Simulation summary

1. SiSn [Pm-3m]: PBE average Fermi velocity 13.19 10⁵ m/s, energy per atom referenced to the Cm structure 354.6 meV/atom
2. tetragonal gold gallium oxide AuGaO2 [P4mm]: LDA average Fermi velocity 2.237 10⁵ m/s